DFT-LDA gives TaPd (P4/nmm) a cell volume per atom of 15.7 Å3/atom.
DFT (r2SCAN) predicts that Ti₂TaMoNb₂C₆ (C2) ((001) biaxial strain, ε = -0.5%) has a DOS near EF (about ±0.4 eV) of 0.323 states/eV per atom, a ΔE vs. the undeformed cell of 1.063 meV atom⁻¹ and an avg. in-plane stress (+ = tension) of -3.224 GPa.